Simulation summary

Calculations on alpha-BeCl2 (Ibam) (-1% biaxial strain in the (100) plane) with r2SCAN+D3(BJ) yield a first-shell Be bond distance (max.) of 2.021 Å and a perpendicular strain ε$_{⊥}$ along the (100) normal of 0.766 %.